Computed values

| crystal | system | method | remark | harmonic wavenumber [cm-1] |
|---|---|---|---|---|
| amorphous SiO2 with a surface OH density of 4.1 nm⁻² | band of the Si-O stretch of OH bonded to Si (mixed with the motion of the slab's own bonds; the 3rd highest in wavenumber of 3 such; one mode per cell) at the reacting site after the step O-H* + HfCl4 → O-HfCl3* + HCl, 1.5 nm² per periodic cell | GGA-PBEsol | such values missed their lab check in r2SCAN+rVV10; one small patch, and a learned potential made the glass; the product may have lower forms | 914 |